the gas-phase reaction TaF5(OH2) → TaF5 + H2O was studied in a collision-limit estimate on CCSD(T)//PBE0-D3(BJ) (remark: not checked against measurements), where its upper limit of log10 k∞ (k∞ in s⁻¹) at 200 °C equals 6.8, its upper limit of log10 k∞ (k∞ in s⁻¹) at 300 °C equals 8.4 and its upper limit of log10 k∞ (k∞ in s⁻¹) at 400 °C equals 9.6.
Within HSE06-D3//r2SCAN+rVV10, CF adsorbed on Si(100)-(2×1), with one Cl on each dimer atom (coverage 0.85 per nm², intact) (remark: not checked against measurements; the gap nearly closes, so it's sensitive to the cell and method; at best metastable, as a reacted form is lower in r2SCAN+rVV10) is found to have an E_slab+ads − E_slab − E_ads,free of -0.58 eV.
Within PBEsol ΔSCF on r2SCAN+rVV10 geometries, an O atom (in CO; bonded to C) of reacted Mo(CO)6 (split into C5MoO5 (on W) and CO (on W)) on adsorbate-free W (110) facet (adsorbate coverage of 0.88 per nm²) (remark: its lab check passed, but had no case like this; other products may be lower) is found to have a binding energy of the O 1s photoemission line (zero at the Fermi level, calibrated using one measured line) of 531.06 eV.
A Cl atom (bonded to Hf, and to 2 Ru of the surface) of intact adsorbed HfCl4 on Ru(0001)-(2×2) with 0.25 ML of O in hcp sites (adsorbate coverage of 0.99 per nm²) was studied in PBEsol ΔSCF on r2SCAN+rVV10 geometries (remark: its lab check passed, but had no case like this), where its binding energy of the Cl 2p3/2 photoemission line (zero at the Fermi level, calibrated using one measured line) equals 198.83 eV.
Within r2SCAN+rVV10//rev-vdW-DF2, the reaction MoCl* → Mo* + Cl* on Mo(321) precovered with 7.2 Cl per nm² (slab cell with a surface area of 1.11 nm²) (remark: the same calculation in rev-vdW-DF2 missed its lab check on clean surfaces' barriers; the layer rearranges into a higher form than its reference, and a lower one may exist; an adsorbed state may be short-lived; the barrier may be far too high, as the path may not begin at the reactant's lowest pose; the saddle has no imaginary mode on a rigid slab) is found to have an intrinsic activation energy of the surface step, from the adsorbed reactant of 1.07 eV.
Within rev-vdW-DF2, the reaction Al(N(CH3)2)2* → Al(N(CH3)2)* + N(CH3)2* on Al-terminated Al3Ti(110) (remark: this method puts whole depositions too far uphill) is found to have a ΔrE for separately adsorbed species of 0.60 eV.
Within r2SCAN ΔSCF, an In atom (neighbours O at 2.05, 2.06, 2.13 and 2.14 Å; H at 1.92 Å; nearest metal Zn at 3.06 Å; 1.92 Å from the defect) at an O vacancy holding two H (charge +2; as one H on metal and a hydroxyl; the missing O was bonded to 3 In; nearest metals In at 2.1 Å, In at 2.1 Å, In at 2.3 Å, In at 3.4 Å and In at 3.6 Å) in amorphous InZnO_x (In/Zn = 5/1) (remark: not checked against measurements; a learned potential made the glass; includes a lasting rearrangement of the glass; without the cell's charged background, about 0.2 eV higher per unit of positive charge) is found to have a ΔEB(In 3d) with respect to the pristine-film In average of 0.13 eV.
Cobalt on a ruthenium site at an antiphase domain boundary lying on (112) in RuAl [Pm-3m] (fault vector 1/2[11-1], slid laterally off the ideal configuration) was studied in PBEsol on r2SCAN geometries (remark: not checked against measurements; the guest's magnetic state differs between sites; this method finds another magnetic state), where its segregation energy at the site closest to the fault plane (negative = bound) equals 0.041 eV.